{"formula": "Sn2GeSe3 (11-20)", "sg": "P3m1", "case": "8.2 Å thick", "xc": "HISS", "calculated bandgap energy [eV]": 1.40}
{"formula": "gallium aluminum nitride (Ga2Al5N7)", "sg": "C2/m", "xc": "LDA", "remark": "doubtful: it includes the strain energy of another functional's geometry", "heat of formation [eV atom⁻¹]": -1.21}
{"formula": "FeCu2Al2In2", "sg": "F222", "xc": "PBEsol", "magnetic moment per atom [μB per atom]": 0.07}
{"formula": "BaAg2Zn2", "sg": "I4/mmm", "case": "(100) surface, 9.4 Å film", "xc": "TM", "E_vac − EF [eV]": 3.25}